{"formula": "Cd2RbCsF6", "sg": "#123", "xc": "r2SCAN+rVV10", "remark": "without LO-TO splitting", "highest optical phonon frequency at Γ [1/cm]": 452}